Computed values

Calculations on Zn substituting for In in Ni3InN (Pm-3m) (1 in 8) with PBEsol yield a substitutional energy of -0.22 eV.
With GW (G0W0@r2SCAN), we obtain for Ba₃MoO₆ (R3̄) a theoretical E_gap of 3.90 eV.
Calculations on GeHfSiTa₂ (Pmc2₁) with r2SCAN yield a ρ_calc of 12.79 g cm⁻³, an average nearest-neighbor distance of 2.595 Å, a length of lattice vector a of 3.509 Å, a b lattice parameter of 6.895 Å, a cell parameter along the c axis of 6.880 Å and a Si–neighbour distance averaged over the 9 closest atoms of 2.655 Å.
Calculations on the Al₂Au₂Zr(100) surface (P4/nmm) (film 8.1 angstroms in thickness) with r2SCAN yield an average nearest-neighbor distance of 2.613 Å, a separation of the film's two opposite outermost atomic planes of 6.564 Å and a minimum nearest-neighbour distance of 2.404 Å.
Calculations on BaSeSr₃Te₃ (Amm2) with HSE06 yield a ΔH_f of -2.03 eV atom⁻¹.
With r2SCAN, we obtain for AgGe₂Sr₂ (C2/m) a minimum nearest-neighbour distance of 2.445 Å.
With HSE06, we obtain for Ti_Ta in AlSiTa₄ (I422) (substituted fraction x = 1/16) a substitutional energy of -0.13 eV.
With r2SCAN+SOC, we obtain for Nb₂Ta₂Ti (C2/m) a near-Fermi-level density of states (DOS, window half-width ≈ 0.2 eV) of 1.429 states/eV per atom.